| Formula | Symmetry | Theory | Result |
|---|---|---|---|
| Co₁₃Rh₃ | P-6m2 | DFT (r2SCAN) | mean Bader charge (Co) 0.13 e; mean Bader charge (Rh) -0.56 e |
| EuFe₂As₂ | I4/mmm | DFT (r2SCAN) | mean Bader charge (Eu) 1.40 e; mean Bader charge (Fe) 0.47 e; mean Bader charge (As) -1.17 e |
| Pd₂PtAgB | P4/mmm | DFT (r2SCAN) | mean Bader charge (Pd) -0.02 e; mean Bader charge (Pt) -0.37 e; mean Bader charge (Ag) 0.22 e; mean Bader charge (B) 0.19 e |
| CoIn2SnO6 | R3 | r2SCAN+U | mean Bader charge (Co) 1.42 e; mean Bader charge (In) 1.96 e; mean Bader charge (Sn) 2.52 e; mean Bader charge (O) -1.31 e |
| InS | R3m | DFT (r2SCAN) | mean Bader charge (In) 1.04 e; mean Bader charge (S) -1.04 e |
| La₅Ge₃ | P6₃/mcm | DFT (r2SCAN) | mean Bader charge (La) 1.20 e; mean Bader charge (Ge) -1.92 e |
| Na₂Ni(CO₃)(SO₄) | P2₁/m | r2SCAN+U | mean Bader charge (Na) 0.90 e; mean Bader charge (Ni) 1.38 e; mean Bader charge (C) 2.37 e; mean Bader charge (S) 4.08 e; mean Bader charge (O) -1.38 e |
| CsTiSeS₂ | P-1 | r2SCAN+rVV10 | mean Bader charge (Cs) 0.83 e; mean Bader charge (Ti) 1.80 e; mean Bader charge (Se) -0.57 e; mean Bader charge (S) -1.03 e |
| SnNb2O6 | R3m | DFT (r2SCAN) | mean Bader charge (Sn) 1.49 e; mean Bader charge (Nb) 2.87 e; mean Bader charge (O) -1.21 e |
| NbMnRuRh | F-43m | DFT (r2SCAN) | mean Bader charge (Nb) 1.33 e; mean Bader charge (Mn) 0.69 e; mean Bader charge (Ru) -0.96 e; mean Bader charge (Rh) -1.06 e |
| CaAcAl₃O₇ | Cmm2 | DFT (r2SCAN) | mean Bader charge (Ca) 1.64 e; mean Bader charge (Al) 2.55 e; mean Bader charge (Ac) 2.34 e; mean Bader charge (O) -1.66 e |
| CaHfAu₂ | P4/mmm | DFT (r2SCAN) | mean Bader charge (Ca) 1.39 e; mean Bader charge (Hf) 1.83 e; mean Bader charge (Au) -1.61 e |
| MgTi2MnIr2Ga2 | P-4m2 | DFT (r2SCAN) | mean Bader charge (Mg) 1.58 e; mean Bader charge (Ti) 1.31 e; mean Bader charge (Mn) 0.46 e; mean Bader charge (Ir) -2.23 e; mean Bader charge (Ga) -0.09 e |
| Sc4NiPt2 | R-3m | DFT (r2SCAN) | mean Bader charge (Sc) 1.57 e; mean Bader charge (Ni) -1.06 e; mean Bader charge (Pt) -2.62 e |
| Ca₃AuZn₂ | P4/mmm | DFT (r2SCAN) | mean Bader charge (Ca) 1.32 e; mean Bader charge (Au) -1.52 e; mean Bader charge (Zn) -1.22 e |
| Sc6TiS8 | Fm-3m | DFT (r2SCAN) | mean Bader charge (Sc) 1.71 e; mean Bader charge (Ti) 1.50 e; mean Bader charge (S) -1.47 e |